Q: What does DFT-HSE06 give for Ir2CdGa (P4/mmm)?
A: The C13 is 157.4 GPa, the C33 is 275.9 GPa, the C44 is 107.7 GPa, the polycrystalline Poisson's ratio ν (Hill average) is 0.307, the longitudinal wave velocity of the polycrystalline aggregate is 4.578 km/s and the transverse elastic wave velocity in the polycrystal is 2.416 km/s.

Task: estimate the DFT-PBEsol result for CsGaSe2 (C2/c) (under 0.5 GPa pressure).
Answer: V/N 32.1 Å³ per atom

Task: estimate the DFT (LDA) result for LiZrRuAs (F-43m) (lattice parameters set to LiZrRuSb values).
Answer: mean density of states in a window of roughly ±0.2 eV centred on EF 0.060 states/eV per atom

Task: estimate the PET-OMat-S (machine-learned potential) result for PtCuAl (Imm2).
Answer: lowest optical phonon frequency at Γ (imaginary shown as negative) 119.6 cm-1

Task: estimate the HISS result for TaW2Mo (Immm) (under 4 GPa pressure) (remark: without LO-TO splitting).
Answer: ω_max(Γ) 275 cm-1

Q: What does r2SCAN+SOC give for CsHS3 (P21)?
A: The V/N is 28.2 Å³ per atom.

Task: estimate the DFT-r2SCAN result for Ag2CdSnSSe3 (Cm) (remark: doubtful: the gap is so narrow that the bands may be inverted).
Answer: harmonic mean of the directional hole effective masses 0.145 m₀

Task: estimate the DFT-PBEsol result for RbScGeBr6 (P312).
Answer: Hill shear modulus 4.93 GPa, VRH Young's modulus 13.17 GPa, C11 27.25 GPa, C12 15.49 GPa and C13 9.68 GPa